DFT results

[r2SCAN] baddeleyite (ZrO2), complex of an O-site vacancy and a La dopant on a Zr site, lowest formation energy configuration for each q (remark: not checked against measurements): relaxation volume (charge 0) = 7.6 Å³
[ωB97M-V/SMD//B3LYP-D4] aqueous reaction Si(NHSiH3)2(NH2)-NHSiH3 + H3PO4 + H3O⁺ (Si–N cleavage, silicon nitride cluster model), associative reaction path, 1 M etchant as a preformed complex, 3 added explicit waters (remark: this method missed its lab check): Gibbs energy of the product complex relative to the separated reactants (25 °C) = -75.5 kJ/mol
[ωB97M-V//ωB97X-D3(BJ)] the gas-phase dissociative ionization e⁻ + Te(tBu)Cl → TeCl⁺ + tBu + 2 e⁻ (remark: not checked against measurements): thermochemical threshold energy at 0 K = 10.94 eV
[HSE06] bixbyite In2O3 in Ia-3, interstitial N, charge +2, spin 1/2, about C1 symmetry, nucleus: In with 6 O at 2.09 to 2.27 Å, 2.6 Å from the atom with the most spin (remark: the isotropic part lacks core polarization): isotropic ¹¹⁵In hyperfine coupling a = 87.1 MHz, axial ¹¹⁵In hyperfine coupling b (A∥ = a + 2b) = 3.28 MHz